First-principles data

Crystal; Symmetry; Method; Result
Cs2TlBi; P21/m; r²SCAN shifted to the HSE06 gap with spin–orbit coupling; "refractive index for 589 nm light polarised parallel to the b-axis 2.43; principal refractive index at 589 nm (axis inclined 37° to c) 2.30; principal refractive index at 589 nm (17° from a) 2.98"
monoclinic CrNp₂Cl₈; No. 12; r²SCAN+U+rVV10 shifted to the HSE06 gap; "direct optical absorption onset E_onset at 1 μm⁻¹ 3.38 eV; calculated optical absorption onset relative to E_g 0.57 eV; direct optical absorption onset E_onset at 10 μm⁻¹ 4.12 eV; 589 nm absorption coefficient due to k-conserving transitions 0.00 per μm; theoretical maximum power conversion efficiency of a 0.5 μm thick solar cell from direct absorption 1.6 %"